Computed values

optB88-vdW//rev-vdW-DF2 gives adsorbed PF₂O on Rh(111) (remark: the same calculation in rev-vdW-DF2 missed its lab check) an energy of formation from H₂O(g), PH₃(g), HF(g) and H₂(g) of -3.08 eV.
rev-vdW-DF2 gives Al(N(CH3)2)3F adsorbed on Al-terminated Al3Ti(110) (remark: this method missed its lab check) a reaction energy of formation from solid aluminum and the gases CH₄, NH₃, HF and H₂ of 0.78 eV.
HISS predicts that one extra H2O molecule (intact or dissociated into two OH groups) in amorphous In-Ga-Zn-O (In:Ga:Zn = 3:2:1) (at a site beside a void where it rests at charge 0 as two hydroxyls, with O bonded to In at 2.11 Å, In at 2.14 Å, and O bonded to Zn at 1.99 Å, In at 2.06 Å, Fermi level at the conduction band minimum, against water vapour) (remark: a learned potential made the glass; not checked against measurements, and a related check on crystals missed; without dispersion; one site in one model) has a formation energy at charge 0 of -1.01 eV.
HSE06 predicts that amorphous Ga₂O₃ with one O atom replaced by N (at an O site originally bonded to Ga at 1.81 Å, Ga at 1.87 Å, Ga at 1.92 Å, Fermi level at the conduction band minimum, against ½N2 and ½O2) (remark: a learned potential made the glass; not checked against measurements, and a related check on crystals missed; one site in one model) has a formation energy at charge +1 of 6.56 eV and a formation energy at charge -1 of 3.13 eV.
r2SCAN predicts that interstitial H near the a-SiO₂/a-InGaZnO₄ interface (model 2) (0.2 Å into the amorphous InGaZnO4 from interface 1, bonded to 1 O at charge +1, bonded to 1 In + 1 Zn at charge -1, Fermi level at the VBM of amorphous InGaZnO4, against H2 molecules) (remark: one site in one model; not checked against measurements) has a formation energy of the defect with charge q = -1 of 2.32 eV.
RPBE//rev-vdW-DF2 predicts that Ni(CH2CHCH2)Cp adsorbed on Al/Ni-terminated NiAl(110) precovered with 0.6 Ni(Cp) per nm² (1.64 nm² cell) (remark: the same calculation in rev-vdW-DF2 missed its lab check on clean surfaces) has a formation energy (against Ni(CH2CHCH2)Cp(g)) of 0.30 eV.
r2SCAN+rVV10//rev-vdW-DF2 predicts that cyclo[CH2CH2CH2CH2CH2CH] adsorbed on Si-terminated C54-TiSi2(111) (remark: the same calculation in rev-vdW-DF2 missed its lab check) has an E_form using CH₄ gas and H₂ gas as references of 4.26 eV.
rev-vdW-DF2 predicts that adsorbed Nb(N(CH₃)₂) fragment on the Si-terminated (101̄2) facet of NbSi₂ (remark: this method missed its lab check) has a formation energy ΔE_f with respect to solid niobium and gaseous CH₄, NH₃ and H₂ of 0.66 eV.
HISS gives a near-interfacial C_i defect in the SiO₂-on-4H-SiC(112̄0) structure (0.9 Å into the amorphous SiO2 from interface 1, bonded to 1 C + 1 O at charge +2, bonded to 1 O at charge -2, Fermi level at the VBM of 4H-SiC, against graphite) (remark: one site in one model; includes a wider rearrangement of the stack; not checked against measurements) a formation energy of the defect with charge q = +1 of 1.12 eV.
r2SCAN+rVV10//rev-vdW-DF2 predicts that adsorbed MoN on Mo(110) (remark: the same calculation in rev-vdW-DF2 missed its lab check) has a formation energy relative to Mo(s), NH₃(g) and H₂(g) of 0.22 eV.
r2SCAN+rVV10//rev-vdW-DF2 gives CCHC(C)CHCHCC on CN-precovered Ru(0001) (2.0 CN/nm²) (1.02 nm² cell) (remark: the same calculation in rev-vdW-DF2 missed its lab check on clean surfaces) an E_form using CH₄ gas and H₂ gas as references of 9.56 eV and a change in adsorption energy relative to the clean surface (positive = weaker binding) of 0.44 eV.
optB88-vdW//rev-vdW-DF2 gives SiHCl adsorbed on the Si-terminated HfSi(210) surface (b < c < a) (remark: the same calculation in rev-vdW-DF2 missed its lab check) a formation energy relative to SiH₄(g), HCl(g) and H₂(g) of -1.79 eV.
r2SCAN gives amorphous InGaZnO₄ with one O atom replaced by N (at an O site originally bonded to Ga at 1.86 Å, Zn at 1.97 Å, In at 2.21 Å, Fermi level at the conduction band minimum, against ½N2 and ½O2) (remark: a learned potential made the glass; not checked against measurements, and a related check on crystals missed; a single hole may be bound too weakly; one site in one model) a formation energy at charge 0 of 4.71 eV.
optB88-vdW//rev-vdW-DF2 gives COOH on Si-terminated NiSi₂(111) (remark: the same calculation in rev-vdW-DF2 missed its lab check) a formation energy relative to H₂O(g), CH₄(g) and H₂(g) of 1.57 eV.
RPBE//rev-vdW-DF2 gives AlHCp adsorbed on Al/Co-terminated CoAl(110) (remark: the same calculation in rev-vdW-DF2 missed its lab check) a formation energy relative to Al(s), CH₄(g) and H₂(g) of 5.48 eV.
r2SCAN+rVV10//rev-vdW-DF2 gives adsorbed WHF₅ on W(110) (remark: the same calculation in rev-vdW-DF2 missed its lab check; some starts fell apart, so it may be short-lived) a formation energy relative to W(s), HF(g) and H₂(g) of -5.01 eV.
r2SCAN+rVV10//rev-vdW-DF2 gives Si(CH3)(OC(CH3)(CHC(CH3)(O))) adsorbed on Ni(111) (remark: the same calculation in rev-vdW-DF2 missed its lab check) an energy of formation from CH₄(g), SiH₄(g), H₂O(g) and H₂(g) of 3.08 eV.
HSE06 (relaxed in HSE06) predicts that interstitial H in amorphous In-Ga oxide (In:Ga = 1:1) (mean over sites, Fermi level at the conduction band minimum, against ½H2) (remark: a learned potential made the glass; not checked against measurements) has a formation energy at charge +1 of -0.70 eV and a q = -1 formation energy (hydride-only data for q = -1) of 1.14 eV.
HSE06 (relaxed in HSE06) gives one F atom replacing one O atom in amorphous In-Zn oxide (In:Zn atomic ratio 1:5) (at an O site originally bonded to Zn at 1.94 Å, In at 2.09 Å, In at 2.25 Å, Fermi level at the conduction band minimum, against ½F2 and ½O2) (remark: a learned potential made the glass; not checked against measurements; one site in one model; may include the glass's own relaxation; includes a lasting rearrangement of the glass) a formation energy at charge -1 of 0.83 eV.
r2SCAN predicts that F interstitial in an amorphous In-Zn mixed oxide (In:Zn = 5:1 by moles of metal) (mean over sites, Fermi level at the conduction band minimum, against ½F2) (remark: a learned potential made the glass; not checked against measurements) has a formation energy at charge -1 of -2.83 eV.
optB88-vdW//rev-vdW-DF2 gives NH₂ on (111)-oriented iridium with a preadsorbed MeCp density of 1.2 × 10¹⁴ cm⁻² (1.61 nm² cell) (remark: the same calculation in rev-vdW-DF2 missed its lab check on clean surfaces) an E_form using NH₃ gas and H₂ gas as references of -0.31 eV.
HSE06 (relaxed in HSE06) predicts that an interstitial N2 molecule in amorphous In-Ga-Zn oxide (In:Ga:Zn = 2:1:2) (mean over sites beside voids, Fermi level at the conduction band minimum, against N2 gas) (remark: a learned potential made the glass; not checked against measurements; without dispersion) has a formation energy at charge 0 of 1.26 eV.
optB88-vdW//rev-vdW-DF2 gives adsorbed SiHCl₂ on Ni/Si-terminated NiSi(111) (remark: the same calculation in rev-vdW-DF2 missed its lab check) a formation energy relative to HCl(g), SiH₄(g) and H₂(g) of -2.76 eV.
HISS gives O interstitial in an amorphous In-Zn mixed oxide (In:Zn = 2:1 by moles of metal) (at a site where it rests at charge 0 as a peroxide ion, with O bonded to Zn at 2.03 Å, In at 2.18 Å, Zn at 2.44 Å, and O bonded to Zn at 2.09 Å, In at 2.28 Å, In at 2.56 Å, Fermi level at the conduction band minimum, against ½O2) (remark: a learned potential made the glass; not checked against measurements, and a related check on crystals missed; one site in one model) a formation energy at charge 0 of 0.58 eV and a formation energy at charge -2 of -0.83 eV.
r2SCAN+rVV10//rev-vdW-DF2 gives SiOH on a tetragonal MoSi₂(110) surface terminated by both Mo and Si atoms (remark: the same calculation in rev-vdW-DF2 missed its lab check) a formation energy relative to H₂O(g), SiH₄(g) and H₂(g) of -1.41 eV.
HSE06 gives a Si vacancy near the interface of SiO2 on Si0.75Ge0.25(001) strained to Si (4.8 Å into the Si0.75Ge0.25 from interface 2, at a site bonded to 1 Ge + 3 Si, Fermi level at the VBM of Si0.75Ge0.25, against Si) (remark: one site in one model; a nearby site is lower; a lower state of another sort isn't counted; includes a wider rearrangement of the stack; not checked against measurements) a formation energy of the defect with charge q = -2 of 4.82 eV.
HISS gives O vacancy in the vicinity of the a-InGaZn₄O₇/a-HfO₂ interface (5.4 Å into the amorphous HfO2 from interface 1, at a site bonded to 3 Hf, Fermi level at the VBM of amorphous InGaZn4O7, against O2 molecules) (remark: one site in one model; the defect moves or rebonds away from this site; not converged with the cell's size; a lower structure may be missing; not checked against measurements) a formation energy of the defect with charge q = +2 of -3.20 eV.
HSE06 (relaxed in HSE06) predicts that amorphous Ga-Zn-O (Ga:Zn = 1:5) containing one interstitial O₂ molecule (at a site beside a void where it rests at charge 0 as a triplet O2 molecule, with O bonded to no metal, and O bonded to Zn at 2.38 Å, Fermi level at the conduction band minimum, against O2 gas) (remark: a learned potential made the glass; not checked against measurements, and a related check on crystals missed; without dispersion; one site in one model) has a formation energy at charge 0 of 0.57 eV and a formation energy at charge -1 of -0.67 eV.
r2SCAN gives an N vacancy near the pseudomorphic Al₀.₂₅Ga₀.₇₅N/GaN(0001) interface (1.6 Å into the Al0.25Ga0.75N from interface 2, the N face, (000-1), of GaN against Al0.25Ga0.75N, at a site bonded to 1 Al + 3 Ga, Fermi level at the VBM of GaN, against N2 molecules) (remark: one site in one model; not checked against measurements) a formation energy of the defect with charge q = +3 of 2.50 eV, a formation energy of the defect with charge q = +2 of 2.40 eV, a formation energy of the defect with charge q = +1 of 2.27 eV, a formation energy of the defect with charge q = 0 of 4.74 eV and a formation energy of the defect with charge q = -1 of 7.46 eV.
r2SCAN gives O vacancy in the vicinity of the a-InGa₃Zn₂O₈/a-HfO₂ interface (2.0 Å into the amorphous HfO2 from interface 1, at a site bonded to 3 Hf + 1 Zn, Fermi level at the VBM of amorphous InGa3Zn2O8, against O2 molecules) (remark: one site in one model; includes a wider rearrangement of the stack; a lower structure may be missing; not checked against measurements) a formation energy of the defect with charge q = +2 of -1.53 eV.
HISS gives oxygen interstitial close to the amorphous HfO₂/amorphous InGaZnO₄ interface (1.8 Å into the amorphous HfO2 from interface 1, bonded to 3 Hf at charge +2, bonded to 1 Ga + 2 Hf + 1 In at charge -2, Fermi level at the VBM of amorphous InGaZnO4, against O2 molecules) (remark: one site in one model; the defect moves or rebonds away from this site; not converged with the cell's size; not checked against measurements) a formation energy of the defect with charge q = +2 of -3.76 eV.
optB88-vdW//rev-vdW-DF2 predicts that BBB on Si-terminated TaSi₂(101̄2) (remark: the same calculation in rev-vdW-DF2 missed its lab check; the surface itself rearranges) has an E_form using BH₃ gas and H₂ gas as references of -2.05 eV.